Simulation summary

compound; symmetry; functional; net spin moment [μB/atom]
KSr₃Ir₂Ta₂O₁₂; No. 86; DFT-PBEsol; 0.00